When ordered CdS0.25Te0.75 [P3m1, trigonal] is calculated with hybrid DFT (HSE06), the volume is 32.8 Å³/atom.